* Fe₆GeTe₆S₂ in C222, orthorhombic, double counting: fixed, bands: r2scan, kelvin: 600: r2SCAN+DMFT at 600 K with a fixed double counting relative change in resistivity for a tenfold reduction in the assumed scattering rate 9 %, electronic thermal conductivity κe in the paramagnetic state at 600 K from DMFT 3.2 W/(m·K)
* graftonite Fe₃P₂O₈: r2SCAN+U, with HSE06's ε∞ static relative permittivity 10.5
* Al₃Fe₆MnV₂(132) surface in Immm, orthorhombic: r2SCAN γ_surf 2.54 J/m2
* Pt₂NaS₃(0001) surface in R-3m, rhombohedral: r2SCAN+rVV10 γ_surf 0.32 J/m2
* ZnCdSb₄ in P2₁/c, monoclinic, temperature: 300: Boltzmann equation in PET-MAD, on a structure that the potential relaxed and DFT didn't mean LTC at 300 K (phonon Boltzmann equation, machine-learned force field) 4.63 W/(m·K), largest principal value of the lattice thermal conductivity tensor at 300 K (machine learning interatomic potential, phonon BTE) 5.42 W/(m·K), lattice thermal conductivity along the least conductive direction at 300 K (BTE, machine-learned potential) 4.23 W/(m·K), lattice thermal conductivity anisotropy ratio κ_max/κ_min at 300 K (BTE, machine-learned potential) 1.28, mean lattice contribution to the thermal conductivity at 300 K with all elements monoisotopic (Boltzmann equation, machine-learnt potential) 4.67 W/(m·K), average phonon broadening relative to mode frequency at 300 K from the BTE with a machine-learning force field 1.15 %
* Zr₂Hf₅N₂ in C2/m, monoclinic: the bands' velocities (r2SCAN, with PBEsol's spin-orbit correction) unscreened plasma frequency (r2SCAN, spin-orbit corrected where applicable) 2.37 eV
* Ta₂Sn₂O₉ in C2/c, monoclinic: HSE06 theoretical smallest direct band-gap energy Eg,dir 4.31 eV, theoretical band gap in the presence of spin-orbit coupling 4.31 eV
* Al₃₈MgSiSb₄₀ in P-42m, tetragonal: r2SCAN+rVV10 shear elastic modulus 27 GPa, elastic modulus 70 GPa